Computed values

ωB97X-D3(BJ) predicts that the gas-phase reaction Ru(cyclo[CHCHCHCHN])(EtCp) + SiH(NH2)3 → RuH(EtCp) + Si(NH2)3(cyclo[NCHCHCHCH]) (second reactant: a molecular model of a hydride on nitride; surface modeled: silicon nitride) has a newly formed Ru–H bond distance in product 1 of 1.66 Å, a Mayer bond order (MBO) of the newly formed Ru–H bond in the first product of 0.91, a Hirshfeld charge of Ru in the first product of 0.29 e, a length of the newly formed Si–N bond in the second product of 1.76 Å, a Mayer bond order of the second product's new silicon–nitrogen bond of 0.95 and a q_Hirshfeld(Si) in product 2 of 0.50 e. PBEsol + defect scattering theory gives an interstitial chlorine atom in tetragonal ditantalum silicide [I4/mcm] (remark: not checked against measurements; spin-orbit coupling would change it) a direction-averaged residual resistivity per atomic percent in the dilute limit of 54.7 μΩ cm per at.%.